{"compound": "Ba₃Ga₂Ge₄", "space_group": "C2/m, no. 12", "method": "r2SCAN", "imaginary part of the interband dielectric function at 0.5 eV": 28, "imaginary part of the interband dielectric function at 0.75 eV": 13, "imaginary part of the interband dielectric function at 1 eV": 8.5, "imaginary part of the interband dielectric function at 1.25 eV": 8.6, "imaginary part of the interband dielectric function at 1.5 eV": 9.2, "imaginary part of the interband dielectric function at 2 eV": 12}
{"compound": "Sc₃Ni₄Ge₄", "space_group": "Immm, no. 71", "method": "r2SCAN", "imaginary part of the interband dielectric function at 3 eV": 14, "imaginary part of the interband dielectric function at 5 eV": 9.3}
{"compound": "Sc₃Pt₄Al", "space_group": "P4/mmm, no. 123", "method": "r2SCAN", "imaginary part of the interband dielectric function at 3 eV": 4.6, "imaginary part of the interband dielectric function at 5 eV": 15}
{"compound": "W2Rh3Pt3", "space_group": "Pm", "method": "r2SCAN", "imaginary part of the interband dielectric function at 3 eV": 37, "imaginary part of the interband dielectric function at 5 eV": 9.3}
{"compound": "La₂Au₂Zn", "space_group": "C2/m, no. 12", "method": "r2SCAN", "imaginary part of the interband dielectric function at 0.5 eV": 105, "imaginary part of the interband dielectric function at 0.75 eV": 66, "imaginary part of the interband dielectric function at 1 eV": 47, "imaginary part of the interband dielectric function at 1.25 eV": 32, "imaginary part of the interband dielectric function at 1.5 eV": 22, "imaginary part of the interband dielectric function at 2 eV": 13}
{"compound": "Pt₂Zn", "space_group": "Pnma, no. 62", "method": "r2SCAN", "imaginary part of the interband dielectric function at 3 eV": 13, "imaginary part of the interband dielectric function at 5 eV": 5.7}
{"compound": "Ca₂SnBiN", "space_group": "P4/mmm, no. 123", "method": "r2SCAN", "imaginary part of the interband dielectric function at 0.5 eV": 36, "imaginary part of the interband dielectric function at 0.75 eV": 38, "imaginary part of the interband dielectric function at 1 eV": 32, "imaginary part of the interband dielectric function at 1.25 eV": 27, "imaginary part of the interband dielectric function at 1.5 eV": 22, "imaginary part of the interband dielectric function at 2 eV": 16}
{"compound": "Pr₃Pt₃Sb₄", "space_group": "I4̄3d, no. 220", "method": "r2SCAN", "imaginary part of the interband dielectric function at 0.5 eV": 95, "imaginary part of the interband dielectric function at 0.75 eV": 23, "imaginary part of the interband dielectric function at 1 eV": 14, "imaginary part of the interband dielectric function at 1.25 eV": 9.9, "imaginary part of the interband dielectric function at 1.5 eV": 7.1, "imaginary part of the interband dielectric function at 2 eV": 10}
{"compound": "Mg₃Ag₆Ga₂", "space_group": "C2/m, no. 12", "method": "r2SCAN", "imaginary part of the interband dielectric function at 0.5 eV": 81, "imaginary part of the interband dielectric function at 0.75 eV": 65, "imaginary part of the interband dielectric function at 1 eV": 50, "imaginary part of the interband dielectric function at 1.25 eV": 39, "imaginary part of the interband dielectric function at 1.5 eV": 31, "imaginary part of the interband dielectric function at 2 eV": 21}
{"compound": "Sc₃Pd₄Sn₄", "space_group": "Immm, no. 71", "method": "r2SCAN", "imaginary part of the interband dielectric function at 0.5 eV": 42, "imaginary part of the interband dielectric function at 0.75 eV": 24, "imaginary part of the interband dielectric function at 1 eV": 25, "imaginary part of the interband dielectric function at 1.25 eV": 26, "imaginary part of the interband dielectric function at 1.5 eV": 23, "imaginary part of the interband dielectric function at 2 eV": 21}
{"compound": "ScCoNiB₂", "space_group": "I4̄m2, no. 119", "method": "r2SCAN", "imaginary part of the interband dielectric function at 3 eV": 11, "imaginary part of the interband dielectric function at 5 eV": 7.1}
{"compound": "LaSc3Fe", "space_group": "Pm-3m", "method": "r2SCAN", "imaginary part of the interband dielectric function at 0.5 eV": 65, "imaginary part of the interband dielectric function at 0.75 eV": 26, "imaginary part of the interband dielectric function at 1 eV": 19, "imaginary part of the interband dielectric function at 1.25 eV": 19, "imaginary part of the interband dielectric function at 1.5 eV": 19, "imaginary part of the interband dielectric function at 2 eV": 25}
{"compound": "Sr₂Pt", "space_group": "Pnnm, no. 58", "method": "r2SCAN", "imaginary part of the interband dielectric function at 0.5 eV": 33, "imaginary part of the interband dielectric function at 0.75 eV": 28, "imaginary part of the interband dielectric function at 1 eV": 24, "imaginary part of the interband dielectric function at 1.25 eV": 20, "imaginary part of the interband dielectric function at 1.5 eV": 18, "imaginary part of the interband dielectric function at 2 eV": 8.9}
{"compound": "BaPtIn", "space_group": "C2/m, no. 12", "method": "r2SCAN", "imaginary part of the interband dielectric function at 0.5 eV": 32, "imaginary part of the interband dielectric function at 0.75 eV": 38, "imaginary part of the interband dielectric function at 1 eV": 28, "imaginary part of the interband dielectric function at 1.25 eV": 27, "imaginary part of the interband dielectric function at 1.5 eV": 20, "imaginary part of the interband dielectric function at 2 eV": 11}
{"compound": "LaSc₂Ga₃", "space_group": "P4/mmm, no. 123", "method": "r2SCAN", "imaginary part of the interband dielectric function at 3 eV": 15, "imaginary part of the interband dielectric function at 5 eV": 7.1}
{"compound": "Hf₂Al₆Ge", "space_group": "C2/m, no. 12", "method": "r2SCAN", "imaginary part of the interband dielectric function at 0.5 eV": 73, "imaginary part of the interband dielectric function at 0.75 eV": 57, "imaginary part of the interband dielectric function at 1 eV": 55, "imaginary part of the interband dielectric function at 1.25 eV": 51, "imaginary part of the interband dielectric function at 1.5 eV": 39, "imaginary part of the interband dielectric function at 2 eV": 31}
{"compound": "Sc₅GeBi₄", "space_group": "I4/m, no. 87", "method": "r2SCAN+rVV10", "imaginary part of the interband dielectric function at 3 eV": 14, "imaginary part of the interband dielectric function at 5 eV": 8.4}
{"compound": "RhPdPt", "space_group": "P3m1, no. 156", "method": "r2SCAN", "imaginary part of the interband dielectric function at 0.5 eV": 152, "imaginary part of the interband dielectric function at 0.75 eV": 93, "imaginary part of the interband dielectric function at 1 eV": 64, "imaginary part of the interband dielectric function at 1.25 eV": 43, "imaginary part of the interband dielectric function at 1.5 eV": 31, "imaginary part of the interband dielectric function at 2 eV": 22}
{"compound": "In₂S (indium(I) sulfide)", "space_group": "P31m, no. 157", "method": "r2SCAN+rVV10", "imaginary part of the interband dielectric function at 3 eV": 16, "imaginary part of the interband dielectric function at 5 eV": 6.0}
{"compound": "Sc₃Ni₄Ga₂", "space_group": "C2/m, no. 12", "method": "r2SCAN", "imaginary part of the interband dielectric function at 3 eV": 13, "imaginary part of the interband dielectric function at 5 eV": 7.1}
{"compound": "Ni₂ZnAl", "space_group": "Fm3̄m, no. 225", "method": "r2SCAN", "imaginary part of the interband dielectric function at 0.5 eV": 7.0, "imaginary part of the interband dielectric function at 0.75 eV": 4.3, "imaginary part of the interband dielectric function at 1 eV": 6.1, "imaginary part of the interband dielectric function at 1.25 eV": 8.3, "imaginary part of the interband dielectric function at 1.5 eV": 9.9, "imaginary part of the interband dielectric function at 2 eV": 9.1}
{"compound": "V3WCr", "space_group": "C2/m", "method": "r2SCAN", "imaginary part of the interband dielectric function at 0.5 eV": 71, "imaginary part of the interband dielectric function at 0.75 eV": 33, "imaginary part of the interband dielectric function at 1 eV": 27, "imaginary part of the interband dielectric function at 1.25 eV": 26, "imaginary part of the interband dielectric function at 1.5 eV": 28, "imaginary part of the interband dielectric function at 2 eV": 26}
{"compound": "MgRuGa₅", "space_group": "P4/mmm, no. 123", "method": "r2SCAN", "imaginary part of the interband dielectric function at 3 eV": 18, "imaginary part of the interband dielectric function at 5 eV": 8.3}
{"compound": "La₃SeS₂", "space_group": "P3̄m1, no. 164", "method": "r2SCAN+rVV10", "imaginary part of the interband dielectric function at 0.5 eV": 23, "imaginary part of the interband dielectric function at 0.75 eV": 8.4, "imaginary part of the interband dielectric function at 1 eV": 4.5, "imaginary part of the interband dielectric function at 1.25 eV": 2.8, "imaginary part of the interband dielectric function at 1.5 eV": 2.3, "imaginary part of the interband dielectric function at 2 eV": 1.8}